Calculated properties

1. GaAlGeSiAs₂ (P3m1, no. 156), temperature: 300: Boltzmann equation in r²SCAN average lattice thermal conductivity at room temperature (r2SCAN) 47.5 W/mK, 300 K lattice thermal conductivity (LTC) in the lowest-κ direction from r2SCAN Boltzmann transport calculations 37.49 W/mK, r2SCAN Boltzmann-transport lattice thermal conductivity anisotropy (highest/lowest direction) at room temperature 1.40, average relative linewidth ⟨Γ/ω⟩ at room temperature from the r2SCAN phonon Boltzmann equation 0.30 %, relative coherence contribution to the lattice thermal conductivity at room temperature (BTE, r2SCAN) 0.25 %